Calculated properties

[RPBE] SnTiCa2O6 in P4/mmm, tetragonal (remark: doubtful): directional harmonic mean hole mass ⟨1/m_h*⟩⁻¹ = 1.183 mₑ